Simulation summary

At the r²SCAN level, GaWNb₆ (Pm3̄) shows an unscreened intraband plasma energy of 3.46 eV, a lowest-energy plasmon of 20.82 eV, a −Re(ε)/Im(ε) at a wavelength of 633 nm of 0.24, a percentage of solar radiation absorbed by an opaque slab of 32 %, a T_vis of a 10 nm film of 15 % and an absorptive part ε_2 of the interband dielectric function averaged from 800 to 2500 nm of 77.
At the r²SCAN level, LaBaF₅ (P4/mmm) shows an elastic constant C11 of 164 GPa, an elastic constant C12 of 44.1 GPa, an elastic constant C13 of 65.4 GPa, an elastic constant C33 of 98.3 GPa, an elastic constant C44 of 48.6 GPa and an elastic constant C66 of 27.1 GPa.
According to r²SCAN, BiMg₁₄Y (Amm2) has a ΔH_f of -0.05 eV/atom.
At the r²SCAN level, Nb₂TaC₂ (Immm) shows a N(E_F) including spin-orbit coupling of 0.34 per eV per atom and a cohesive energy with SOC of 7.73 eV/atom.